First-principles data

Formula	System	Method	Remark	Distance between W and its 4 nearest C neighbours [Å]
diamond (C)	substitutional tungsten atom (W_C), net charge: -1, unpaired electrons: 1	HSE06	rough, as its electronic state depends on the k-points	1.86